First-principles data

PET-OMat-S (machine-learned potential) predicts that tetragonal Ge2Ti2VZr in P-4m2, #115 (-1% biaxial strain in the (001) plane) has a cell volume per atom of 16.7 A^3/atom.